DFT results

We ran LDA on the (010) facet of orthorhombic Ir6Zn5Ge (space group Cmmm, #65) (19.1 Å thick layer) and found that its calculated electronic band gap is 0.00 eV. When triclinic NbSnS2Se2 (space group P-1, #2) is calculated with HSE06+D3(BJ), the calculated electronic band gap is 0.00 eV. We ran HISS on the (100) surface of In4GeS3 (space group Pmmn) (5.5 Å film) and found that its calculated electronic band gap is 1.22 eV. We ran HSE06 on the (001) surface of NiVO4 (space group C2/m) (18.0 Å film) (remark: doubtful) and found that its calculated electronic band gap is 0.92 eV.